First-principles data

compound; system; theory; remark; log10 of the uptake rate on TiN(100) over that on SiO2 (250 °C); log10 of the uptake rate on TiN(100) over that on SiO2 (400 °C)
bare TiN(100) versus amorphous SiO2 with 4.1 OH per nm²; "initial uptake of MoCl5 after the inhibitor methanethiol (100 Pa; a full layer wherever it stays), p_precursor = 10 Pa"; transition-state theory on r²SCAN+rVV10 (no better than guessing on published processes); "this method missed its lab check on sticking probabilities; first steps on ideal surfaces, not a film's selectivity; one patch of a glass that a learned potential made; the slab has a lower form; this approach missed its lab check on selectivity; uptake on SiO2 may be too low; uptake on TiN(100) is rough"; 1.0; 1.7